| formula | symmetry | functional | remark | result |
|---|---|---|---|---|
| Cs2SiCl6 | Fm-3m | WC | doubtful | hole mass (harmonic mean over directions) 2.305 m_e |
| CuAlBr4 | I-4 | DFT-PBEsol | doubtful | hole mass (harmonic mean over directions) 3.253 m_e |
| CsLiH2 | R3m | optB88-vdW | doubtful | hole mass (harmonic mean over directions) 0.932 m_e |
| KAsTe2 | R3m | AK13 | - | hole mass (harmonic mean over directions) 1.149 m_e |
| Cd2Pb3S2Te3 | R3m | DFT (r2SCAN) | doubtful: the gap is so narrow that the bands may be inverted | hole mass (harmonic mean over directions) 0.361 m_e |
| BaAlGaTe4 | P-42m | N12 | - | hole mass (harmonic mean over directions) 0.311 m_e; highest zone-centre vibration of the computed cell 326.8 cm⁻¹; energy of mixing from BaAl2Te4 and BaGa2Te4 in the P4/nbm structure 1.572 meV/atom |
| CdMg3SeTe3 | P3m1 | DFT-PBEsol | - | hole mass (harmonic mean over directions) 0.342 m_e; shear modulus (Hill average) 12.28 GPa; Young's modulus (Hill average) 33.36 GPa; elastic constant C11 57.19 GPa; elastic constant C12 32.96 GPa |
| BaCuSi2P3 | P21/m | DFT (r2SCAN) | - | hole mass (harmonic mean over directions) 0.571 m_e |
| Sr2BaCaMg2P2As2 | Cm | AK13 | - | hole mass (harmonic mean over directions) 0.801 m_e |
| RbLaAu2Br6 | R3 | DFT (r2SCAN) | doubtful | hole mass (harmonic mean over directions) 0.872 m_e |
| Cs2BaCa2Se4 | C2/m | DFT (r2SCAN) | doubtful | hole mass (harmonic mean over directions) 1.442 m_e |
| BaMgS2 | Cmcm | DFT-PBEsol | - | hole mass (harmonic mean over directions) 0.671 m_e |